First-principles data

Within RPBE//r2SCAN+rVV10, the vacancy left by removing a top Al atom (originally bonded to 6 F) and 3 F on α-AlF3(01-12) at its sixfold site (1.92 nm² cell) (remark: not checked against measurements) is found to have a change in energy once the other metal atoms can change sites of -0.32 eV.